Computed values

Compound  Space group  Method  Result
triclinic Tl3Np2O7  P-1  DFT-r2SCAN  cohesive energy 5.20 eV/atom; density 9.52 g/cm³
gamma-lithium iron(III) oxide  I41/amd  r2SCAN with spin–orbit coupling  orbital moments (spins along [112], Fe) 0.018 μB; orbital moments (spins along [1 1 −0.21], Fe) 0.017 μB